Crystal; Symmetry; System; Method; Remark; Result
Hf0.5Zr0.5O2/SiO2 gate stack on Si(001); -; "Hf atom (bonded to 5 O at 1.89 to 2.17 Å; 2.9 Å from the defect's centre; 2.8 Å into the amorphous Hf0.5Zr0.5O2 from the SiO2/Hf0.5Zr0.5O2 interface nearest the channel's lower face) at interstitial H (charge +1; 4.9 Å into the amorphous Hf0.5Zr0.5O2 from the SiO2/Hf0.5Zr0.5O2 interface nearest the channel's upper face) in a stack"; PBEsol ΔSCF on HSE06 geometries; "atoms' shifts narrowly missed their lab check; one small model of the interface; without the defect, a final state kept from drawing electrons into an empty level; a final state kept from drawing electrons into an empty level; the frozen core made Hf's shifts 21% too large in test molecules"; "ΔBE (Hf 4f, same atom, with defect minus without) 0.10 eV; Hf 4f binding-energy shift excluding final-state screening, vs. the same atom with no defect 0.10 eV; ΔEB^final(Hf 4f), screening term only, vs. the same atom without the defect 0.00 eV"
HZO; Pc; lanthanum–lanthanum complex (La_{Zr}–La_{Hf}), polar orthorhombic phase, Hf and Zr in alternate (001) planes, charge 0, atom: Hf with 7 O at 2.03 to 2.31 Å, 3.6 Å from the defect; HSE06 ΔSCF on r²SCAN geometries; "such values missed their lab check, which had only other elements; the frozen core may make Hf's shifts 10 to 20% too large"; change in hafnium 4f binding energy from its perfect-crystal value -0.32 eV